Calculated properties

Within HISS, Ti2W7 [#164] is found to have a mean density of states in a window of roughly ±0.4 eV centred on EF of 0.561 states/eV per atom.
Within HSE06, the (101) Ni4Cu5 surface [#139] (9.5 Å film) (remark: doubtful: the cells may be in different spin or electronic states, so their differences needn't come from the stated change) is found to have a mean density of states in a window of roughly ±0.2 eV centred on EF of 0.237 states/eV per atom, a spin polarisation near the Fermi level of 6.21 % and a maximum atom-resolved spin moment of 0.939 Bohr magnetons.
Ru2Si [#12] was studied in HSE06 (remark: doubtful: it includes the strain energy of another functional's geometry), where its formation energy per atom equals -0.48 eV/atom.
KCu2NbSe4 [#6] was studied in PBE0, where its calculated largest eigenvalue gap in the neighborhood of the Fermi level equals 3.219 eV and its calculated energy of the lowest unoccupied state relative to the highest occupied state equals 3.219 eV.
The (010) surface of RbCo3O6 [C2/m] (16.8 Å film) was studied in r²SCAN, where its surface energy equals 1.10 J m-2.
Within r²SCAN, neutral V_P (next to 4 In) in In3GaP3As [#38] (32-atom cell) (remark: doubtful) is found to have a cell spin magnetic moment of 0.444 Bohr magnetons and a maximum atom-resolved spin moment of 0.048 Bohr magnetons.
Within r²SCAN, the (100) surface of CoPSe [P21/c] (5.5 Å film) is found to have a work function φ of 4.91 eV.
Within vdW-DF, Nb2CoIr [#31] (remark: doubtful: it includes the strain energy of another functional's geometry) is found to have a mixing energy relative to NbCo and NbIr in the Pnma structure of 7.250 meV atom⁻¹.
Within r2SCAN+D3(BJ)+SOC, ScIr2Ga4 [R-3m] is found to have a formation energy per atom of -0.69 eV/atom.
Within PBEsol, neutral V_Si (next to 4 Co, 1 Pd and 4 Pt) in Co2PtPdSi2 [#99] (24-atom cell, from the pure elements) is found to have a defect formation enthalpy ΔHf of 3.40 eV.
Pb substituting for In in InAu2Bi [Pmmn] (1 in 8) was studied in vdW-DF-C09, where its mean density of states in a window of roughly ±0.4 eV centred on EF equals 0.389 states/eV per atom.
Ta_Ti in TiAuAl [#216] (1 in 8) was studied in HSE06 (remark: doubtful: it includes the strain energy of another functional's geometry), where its ΔE_sub equals 1.63 eV.
Ag2C2N2TeS [#31] was studied in HSE06, where its calculated band gap equals 2.87 eV.
The (11-20) surface of SrMg5P4 [P-3m1] (4.2 Å film) was studied in MACE-MPA-0 (machine-learned potential), where its surface energy equals 0.78 J m-2.
Within HSE06, MnCr2GeS6 [R3] (remark: doubtful) is found to have a calculated largest eigenvalue gap in the neighborhood of the Fermi level of 1.043 eV.
Within HSE06, Sc_Ca in Ca4AlSn3 [#15] (1 in 16) is found to have a mean density of states in a window of roughly ±0.4 eV centred on EF of 0.237 states/eV per atom.